compound & symmetry & case & lab value & method & remark & result \\
\hline
VTe$_2$ (vanadium ditelluride) & P-3m1, No. 164 & - & a = 3.689, c = 6.405 Å (CdI2 type) & rVV10 & - & lattice constant a 3.749 Å; lattice constant c 6.551 Å \\
Hf3MoC3N & Amm2 & - & - & PET-OMat-S (machine-learned potential) & - & volume 11.8 Å³/atom \\
La$_2$MoO$_{12}$Te$_3$ & Pnma, No. 62 & Sb incorporated on the Te sublattice ($\mathrm{Sb_{Te}}$) (6-fold site), substitution level 1/12 & - & AM05 & doubtful: it includes the strain energy of another functional's geometry & substitution energy 0.38 eV \\
CoPt$_3$Se$_8$ & R-3m, No. 166 & - & - & PBEsol+DMFT & - & largest lasting moment of a d shell in the paramagnet 0.099 μB; largest instantaneous moment of a d shell 1.321 μB; mass enhancement of the quasiparticles 1.061 \\
PPdSc & P31m, No. 157 & Ag incorporated on the Pd sublattice ($\mathrm{Ag_{Pd}}$), substitution level 1/9 & - & HISS & doubtful: the average over energy may be far from the value at the Fermi level itself, and can even change the other way & density of states within about 0.4 eV of the Fermi level 0.137 states/eV per atom \\
CuH$_6$IrK$_2$ & P-3m1, No. 164 & neutral Cu-site vacancy ($\mathrm{V_{Cu}}$), 60-atom host supercell & - & GGA-PBEsol & - & net spin moment of the cell 1 μB; largest spin moment on one atom 0.254 μB \\
LiRhSe2 & P-3m1 & neutral Ar interstitial, 36-atom cell & - & rVV10 & doubtful & refractive index at 589 nm 3.541; extinction coefficient at 193 nm 1.610 \\
WAl12 & Im-3 & Ge substituting for W, 1 in 4 & - & HSE & - & substitution energy 2.60 eV \\
1T'-tungsten ditelluride & P2$_1$/m, No. 11 & nanosheet, 3L & - & rVV10 & - & density of states within about 0.2 eV of the Fermi level 0.197 states/eV per atom \\
AlRu$_2$Sc$_3$ & P4/mmm, No. 123 & (101) surface, 6.1 Å thick film & - & r²SCAN & - & surface energy 2.00 J/m2 \\
cubic scandium oxide & - & Ca incorporated on the Sc sublattice ($\mathrm{Ca_{Sc}}$) (site 1 of 2), substitution level 1/16 & - & HSE & - & substitution energy 5.46 eV \\
InPd$_2$RhSn$_2$Y$_3$ & Amm2, No. 38 & (110) surface, 3.6 Å thick film & - & r2SCAN+SOC & - & work function 3.30 eV \\
Ga$_3$Y$_4$Zn & Imm2, No. 44 & (100) surface, 7.9 Å thick film & - & BEEF-vdW & - & density of states within about 0.2 eV of the Fermi level 0.896 states/eV per atom \\
N$_2$VW & P3m1, No. 156 & neutral W-site vacancy ($\mathrm{v_{W}}$) (site 1 of 3), 48-atom host supercell & - & HSE & - & density of states within about 0.4 eV of the Fermi level 0.298 states/eV per atom \\
ordered ZnSe$_{0.4}$Te$_{0.6}$ & Imm2, No. 44 & neutral Zn-site vacancy ($\mathrm{V_{Zn}}$) (next to 3 Se and 1 Te), 30-atom supercell, referenced to the pure elements & - & r2SCAN+SOC & doubtful: it includes the strain energy of another functional's geometry & formation energy 2.76 eV \\
L12 CrPd3 & Pm-3m & neutral O interstitial, 32-atom cell, Cr-rich & - & r²SCAN & - & formation energy -0.13 eV \\